{"formula": "TaW2S6", "case": "sheet", "xc": "PET-MAD-S 1.6 (machine-learned potential)", "remark": "doubtful: the cell and its end members may not have kept one structure", "energy of mixing from WS2 and TaS2 as such sheets [meV/atom]": -15.05}
{"formula": "WTa2S6", "case": "ultrathin sheet", "xc": "GGA-PBEsol", "remark": "doubtful: the cell and its end members may not have kept one structure", "energy of mixing from WS2 and TaS2 as such sheets [meV/atom]": 15.33}